DFT results

PET-OMAD-S (machine-learned potential) run on monoclinic In2Cd in C2/m, #12 (remark: doubtful: it relaxed to a cell whose proportions differ from the given one's by over 8%; without LO-TO splitting) finished: highest-frequency Γ mode without LO–TO splitting = 104 cm⁻¹
PET-OMat-S (machine-learned potential) run on Nb5CN4 in I4/m (remark: without LO-TO splitting) finished: highest-frequency Γ mode without LO–TO splitting = 693 cm⁻¹
Stillinger-Weber (force field) run on rhombohedral ordered Hg0.2Zn0.8Se0.6Te0.4 in R3m, #160 (remark: without LO-TO splitting) finished: highest-frequency Γ mode without LO–TO splitting = 322 cm⁻¹
SevenNet-0 (machine-learned potential) run on rhombohedral ordered Mg0.2Cd0.6Zn0.2Te in R3m, #160 (remark: without LO-TO splitting) finished: highest-frequency Γ mode without LO–TO splitting = 252 cm⁻¹
MACE-MPA-0 (machine-learned potential) run on tetragonal NiPd2RuGe2 in P-4m2, #115 (remark: without LO-TO splitting) finished: highest-frequency Γ mode without LO–TO splitting = 259 cm⁻¹
PBEsol run on monoclinic ordered Mg0.25Cd0.75S0.5Se0.5 in Cm, #8 (remark: without LO-TO splitting) finished: highest-frequency Γ mode without LO–TO splitting = 339 cm⁻¹
MACE-MPA-0 (machine-learned potential) run on monoclinic NiRuGe2 in P21, #4 (remark: without LO-TO splitting) finished: highest-frequency Γ mode without LO–TO splitting = 250 cm⁻¹
LDA run on ScZnAlO4 in R3m (remark: without LO-TO splitting) finished: highest-frequency Γ mode without LO–TO splitting = 716 cm⁻¹
LDA run on Mg2CdHg2S5 in I-4m2 (remark: without LO-TO splitting) finished: highest-frequency Γ mode without LO–TO splitting = 360 cm⁻¹
SevenNet-l3i5 (machine-learned potential) run on monoclinic AuCoSe4 in P21/c, #14 (remark: without LO-TO splitting) finished: highest-frequency Γ mode without LO–TO splitting = 237 cm⁻¹
PET-MAD-S 1.6 (machine-learned potential) run on monoclinic ordered Hf0.5Zr0.5MoC2 in C2/m, #12 (remark: without LO-TO splitting) finished: highest-frequency Γ mode without LO–TO splitting = 669 cm⁻¹
PBEsol run on rhombohedral SrBaNF in R3m, #160 (remark: without LO-TO splitting) finished: highest-frequency Γ mode without LO–TO splitting = 422 cm⁻¹
PET-OMAD-S+D3(BJ) (machine-learned potential) run on orthorhombic Sc3Lu2N5 in Immm, #71 (remark: without LO-TO splitting) finished: highest-frequency Γ mode without LO–TO splitting = 639 cm⁻¹
PBE run on tetragonal InScYN3 in I4mm, #107 (remark: without LO-TO splitting) finished: highest-frequency Γ mode without LO–TO splitting = 567 cm⁻¹
PET-OMat-S (machine-learned potential) run on Ni2MnFe in P4/mmm (remark: without LO-TO splitting) finished: highest-frequency Γ mode without LO–TO splitting = 269 cm⁻¹
PET-OMat-S (machine-learned potential) run on MoCoNiSi3 in R3m (remark: without LO-TO splitting) finished: highest-frequency Γ mode without LO–TO splitting = 360 cm⁻¹
PBEsol run on trigonal CrMoC2 in P-3m1, #164 (remark: without LO-TO splitting) finished: highest-frequency Γ mode without LO–TO splitting = 735 cm⁻¹
PET-OMat-S (machine-learned potential) run on IrCu5Al4 in C2/m (remark: without LO-TO splitting) finished: highest-frequency Γ mode without LO–TO splitting = 369 cm⁻¹
PBEsol run on monoclinic NiRuSi2 in P21, #4 (remark: without LO-TO splitting) finished: highest-frequency Γ mode without LO–TO splitting = 440 cm⁻¹
PET-OMat-S (machine-learned potential) run on TiMoAl6 in C2/m (remark: without LO-TO splitting) finished: highest-frequency Γ mode without LO–TO splitting = 365 cm⁻¹
PBE run on orthorhombic NiPd in Pmmn, #59 (remark: without LO-TO splitting) finished: highest-frequency Γ mode without LO–TO splitting = 230 cm⁻¹
PBEsol run on trigonal Cd2PI in P3m1, #156 (remark: without LO-TO splitting) finished: highest-frequency Γ mode without LO–TO splitting = 300 cm⁻¹
PBEsol run on PtNiGeSi in Pmc21 (remark: without LO-TO splitting) finished: highest-frequency Γ mode without LO–TO splitting = 394 cm⁻¹
LDA run on ScTaS6 in Pm (remark: without LO-TO splitting) finished: highest-frequency Γ mode without LO–TO splitting = 508 cm⁻¹
PET-OMAD-S (machine-learned potential) run on tetragonal CuAgTi2 in P4mm, #99 (remark: without LO-TO splitting) finished: highest-frequency Γ mode without LO–TO splitting = 302 cm⁻¹
PBEsol run on orthorhombic ordered Ge0.5SiSn0.5C in Imm2, #44 (remark: without LO-TO splitting) finished: highest-frequency Γ mode without LO–TO splitting = 845 cm⁻¹
PBE run on Ti2NbCN2 in Immm (remark: without LO-TO splitting) finished: highest-frequency Γ mode without LO–TO splitting = 645 cm⁻¹
PBEsol run on trigonal MoTiN2 in P-3m1, #164 (remark: without LO-TO splitting) finished: highest-frequency Γ mode without LO–TO splitting = 622 cm⁻¹
WC run on rhombohedral Cu3InO2 in R-3m, #166 (remark: without LO-TO splitting) finished: highest-frequency Γ mode without LO–TO splitting = 603 cm⁻¹
PET-OMat-S (machine-learned potential) run on monoclinic GaInS3 in Cm, #8 (remark: without LO-TO splitting) finished: highest-frequency Γ mode without LO–TO splitting = 373 cm⁻¹
PET-OMat-S (machine-learned potential) run on CoPdAs in Pnma (remark: without LO-TO splitting) finished: highest-frequency Γ mode without LO–TO splitting = 289 cm⁻¹
PBEsol run on GaVC2 in P3m1 (remark: without LO-TO splitting) finished: highest-frequency Γ mode without LO–TO splitting = 674 cm⁻¹